First-principles data

SrSn4Se5 (Immm) was studied in OFR2, where its calculated minimum vertical band gap equals 0.354 eV.

Within PBEsol, orthorhombic ordered Cd0.75Zn0.25Te (Amm2, No. 38) (+3% uniaxial strain along [100]) is found to have a softest optical mode frequency at q = 0 (negative if unstable) of 29.05 cm^-1.

Within r²SCAN, orthorhombic In5Sn (Cmmm, No. 65) is found to have a ΔHf of 0.04 eV per atom.

NaHS (I4/m) (-2.4% biaxial strain in the (001) plane) was studied in PBEsol, where its softest optical mode frequency at q = 0 (negative if unstable) equals 45.51 cm^-1, its ⟨ε∞⟩ equals 3.963, its static refractive index n(0) averaged over directions equals 1.991 and its optical anisotropy Δn (ne − no) equals -0.181.